Crystal & Space group & Case & Functional & Remark & Defect formation energy [eV] \\
\hline
Ga$_2$AlPAs$_2$ & P3m1 & neutral missing As atom (site 3 of 4), 48-atom cell, μ$_i$ = μ$_i$(pure element) & LDA & doubtful: it includes the strain energy of another functional's geometry & 3.85 \\
In2GaAl4P7 & Cm & neutral Ga-on-Al antisite (site 3 of 4), 28-atom cell, from the pure elements & r2SCAN & - & 0.48 \\
HfZr$_3$ & Pmm2 & neutral C interstitial defect, 32-atom supercell, Zr-rich conditions & PBEsol & - & -1.78 \\
TiNi$_9$Sb$_2$ & P4/mmm & neutral Ti on the Ni site (site 4 of 4), 48-atom cell, μ$_i$ = μ$_i$(pure element) & r2SCAN & - & 0.28 \\